- RhCuTe4 (P2/m), P = 8 GPa: HSE06 density of states within about 0.2 eV of the Fermi energy 0.295 states/eV per atom
- Y3AuAl3Si2 (P-62m): r²SCAN 300 K lattice-scattering resistivity in the basal plane 67.56 μΩ cm, c-axis ρ_e-ph at 300 K 155.4 μΩ cm, electron-phonon mass enhancement parameter λ 1.085, electron mean free path λ (300 K) 3.052 nm
- La2RhSe (P4/mmm): MACE-MPA-0 (machine-learned potential) (remark: without LO-TO splitting) highest-frequency Γ mode without LO–TO splitting 152 cm^-1
- Sr2LuPO6 (Fm-3m): AM05 effective mass of electrons 0.57 m₀